First-principles data

K8SrCaW4ReO20(AsO4) in P1, triclinic was studied in HSE06, where its atomic volume equals 19.4 A^3/atom.
Within r2SCAN, Be13C5N2 in P-3m1, trigonal is found to have an atomic volume of 7.0 A^3/atom.